{"compound": "tetragonal Au5Ta", "space_group": "P4/mmm", "method": "PET-OMat-S (machine-learned potential)", "c44 [GPa]": 21.85, "polycrystalline Poisson's ratio ν (Hill average)": 0.430, "polycrystalline longitudinal sound velocity [km/s]": 3.077, "transverse wave speed cT in a polycrystalline solid [km/s]": 1.081, "Debye temperature ΘD from the average sound velocity [K]": 139.8}
{"compound": "trigonal Cd7HgS6Se2", "space_group": "P3m1", "method": "Stillinger-Weber (force field)", "c44 [GPa]": 33.46, "polycrystalline Poisson's ratio ν (Hill average)": 0.248, "polycrystalline longitudinal sound velocity [km/s]": 4.465, "transverse wave speed cT in a polycrystalline solid [km/s]": 2.585, "Debye temperature ΘD from the average sound velocity [K]": 289.9}
{"compound": "tetragonal Co5Ta4", "space_group": "I4/mmm", "method": "PET-OMat-S (machine-learned potential)", "c44 [GPa]": 119.2, "polycrystalline Poisson's ratio ν (Hill average)": 0.335, "polycrystalline longitudinal sound velocity [km/s]": 4.896, "transverse wave speed cT in a polycrystalline solid [km/s]": 2.439, "Debye temperature ΘD from the average sound velocity [K]": 340.1}
{"compound": "cubic Li7Co", "space_group": "Fm-3m", "method": "PBEsol", "remark": "not the ground state", "c44 [GPa]": 18.28, "maximum site-projected spin moment [Bohr magnetons]": 1.369, "polycrystalline Poisson's ratio ν (Hill average)": 0.263, "polycrystalline longitudinal sound velocity [km/s]": 4.997, "transverse wave speed cT in a polycrystalline solid [km/s]": 2.834, "Debye temperature ΘD from the average sound velocity [K]": 373.0}
{"compound": "SrFe2O6", "space_group": "P63/mcm", "method": "MACE-MPA-0 (machine-learned potential)", "remark": "not the ground state", "c44 [GPa]": 25.37, "polycrystalline Poisson's ratio ν (Hill average)": 0.310, "polycrystalline longitudinal sound velocity [km/s]": 5.448, "transverse wave speed cT in a polycrystalline solid [km/s]": 2.859, "Debye temperature ΘD from the average sound velocity [K]": 398.0}
{"compound": "rhombohedral Ga2Cr5C3", "space_group": "R-3m", "method": "PET-OMat-S (machine-learned potential)", "c44 [GPa]": 123.7, "polycrystalline Poisson's ratio ν (Hill average)": 0.233, "polycrystalline longitudinal sound velocity [km/s]": 6.872, "transverse wave speed cT in a polycrystalline solid [km/s]": 4.053, "Debye temperature ΘD from the average sound velocity [K]": 606.9}
{"compound": "rocksalt ZnTe", "method": "BEEF-vdW", "c44 [GPa]": 15.43, "polycrystalline Poisson's ratio ν (Hill average)": 0.331, "polycrystalline longitudinal sound velocity [km/s]": 3.303, "transverse wave speed cT in a polycrystalline solid [km/s]": 1.662, "Debye temperature ΘD from the average sound velocity [K]": 190.1, "observed": "ZnTe (F-43m): Poisson's ratio 0.31, longitudinal speed of sound 3.8 km/s (298 K); ZnTe (zincblende, F-43m): Debye temperature 223 K (from elastic constants, low-temperature limit)"}
{"compound": "rhombohedral SbTiO3", "space_group": "R3m", "method": "MACE-MPA-0 (machine-learned potential)", "c44 [GPa]": 29.10, "polycrystalline Poisson's ratio ν (Hill average)": 0.338, "polycrystalline longitudinal sound velocity [km/s]": 5.205, "transverse wave speed cT in a polycrystalline solid [km/s]": 2.575, "Debye temperature ΘD from the average sound velocity [K]": 358.4}